Task: estimate the DFT-LDA result for δ3-MoN.
Answer: density of states within about 0.4 eV of the Fermi level 0.407 states/eV per atom

Task: estimate the r2SCAN meta-GGA result for Ta<sub>3</sub>AlC<sub>2</sub> [No. 194] (-2.25% strain along the [0001] axis, no transverse cell relaxation).
Answer: density of states within about 0.4 eV of the Fermi level 0.181 states/eV per atom, energy relative to the unstrained cell 9.043 meV/atom and uniaxial stress, positive in tension -9.698 GPa

Task: estimate the DFT (PBEsol) result for Mn<sub>5</sub>C<sub>2</sub> [No. 15] ((001) in-plane biaxial strain of -3%).
Answer: density of states within about 0.4 eV of the Fermi level 1.133 states/eV per atom, energy relative to the unstrained cell 28.42 meV/atom and mean in-plane stress, positive in tension -15.46 GPa

Task: estimate the WC result for Ru<sub>5</sub>Mo [No. 164] (at the lattice parameters of Ru<sub>5</sub>Co).
Answer: density of states within about 0.4 eV of the Fermi level 0.841 states/eV per atom